crystal, symmetry, theory, result
tetragonal Ta₃Te₂, No. 139, r2SCAN+D4, mass per unit volume 11.72 g/cm3; electronic DOS g(EF) 0.46 per eV per atom
RbYO2, R-3m, HSE06, calculated electronic band gap 5.16 eV